Computed values

According to B3LYP-D4/C-PCM with 12 explicit outer waters, [Ca(C4H4O6)(OH)(H2O)5]⁻(aq) (pentagonal bipyramidal, singlet, ligand bound by 1 carboxyl O, protonated at alcohol O ×2; ligand, in any protonation state: L-tartrate) has a mean Ca–O_carboxyl distance of 2.442 Å, an average Ca–OH bond length of 2.298 Å, a ⟨r(Ca–OH2)⟩ of 2.496 Å, a count of donated hydrogen bonds to outer-sphere water of 7 and a count of accepted hydrogen bonds from outer-sphere water of 10.